Simulation summary

## N replacing O in the TiN(001)/m-HfO$_{2}$(010)/TiN(001) stack with 7.5 additional O per square nanometre, in the m-HfO$_{2}$ dielectric, 7.4 Å from the terminating plane of the electrode at interface 1, first shell of 3 Hf, density per area 9.4×10¹³ cm⁻²
DFT (r2SCAN) results
remark: one site in one model; not checked against measurements
formation energy with the electron reservoir at the electrode Fermi level and N$_{2}$ and O$_{2}$ molecules as the atomic reservoirs: 4.38 eV

## Cl_O defect in an a-HfO$_{2}$/a-SiO$_{2}$ stack between TiN(001) electrodes with 1.7 surplus O/nm², 11.3 Å from the electrode's outer plane at interface 1 (with the amorphous HfO2) and 0.9 Å from the boundary between the oxides, in the amorphous HfO2, at a site bonded to 3 Hf, 8.6×10¹³ per cm²
LAK results
remark: one site in one model; includes a wider rearrangement of the stack; a lone defect's would differ; not checked against measurements
formation energy with the electron reservoir at the electrode Fermi level and Cl$_{2}$ and O$_{2}$ molecules as the atomic reservoirs: 2.87 eV

## an O vacancy in a stack of monoclinic HfO2(010) between Mo(110) electrodes, 4.1 Å from the electrode's outer plane at interface 2, in the monoclinic HfO2, at a site bonded to 4 Hf, 9.4×10¹³ per cm²
DFT (r2SCAN) results
remark: one site in one model; only metastable here; not checked against measurements
formation energy at the Fermi energy of the electrode, using the O$_{2}$ molecule as the chemical potential reference: 6.48 eV
E$_{scav}$(O), this site → interstitial in the electrode interior (negative = exothermic): 5.70 eV
relocation energy of oxygen from this site to the nearest interface (negative if favorable): 1.55 eV

## oxygen interstitial in an amorphous HfO$_{2}$ capacitor stack with Ru(0001) electrodes, 3.0 Å from the terminating plane of the electrode at interface 1, density per area 10.5×10¹³ cm⁻²
LAK results
remark: one site in one model; includes another atom's leaving its site; far spins add noise; only one void was searched; not checked against measurements
formation energy at the Fermi energy of the electrode, using the O$_{2}$ molecule as the chemical potential reference: -1.72 eV

## Mg replacing Al in the Mo(110) / a-Al$_{2}$O$_{3}$ / Mo(110) stack with 6.2 O atoms per nm² in excess, amorphous Al$_{2}$O$_{3}$ region, 9.4 Å away from the last atomic plane of the electrode at interface 2, bonded to 4×O, 8.9×10¹³ cm⁻²
hybrid DFT (HSE06) results
remark: one site in one model; a lone defect's would differ; a hybrid's energy for a metal is a doubtful reference; not checked against measurements
formation energy at the electrode's Fermi level (against hcp Mg and fcc Al): 1.15 eV

## Ta vacancy in a stack of amorphous SiO2 between TaN(001) electrodes with 4.0 more O per nm², in the interfacial atomic layer of the electrode at interface 1, 5 N and 1 O nearest neighbours, areal density 8.0×10¹³ cm⁻²
DFT (r2SCAN) results
remark: one site in one model; includes another atom's leaving its site; not checked against measurements
formation energy at the electrode's Fermi level (against bcc Ta): -0.07 eV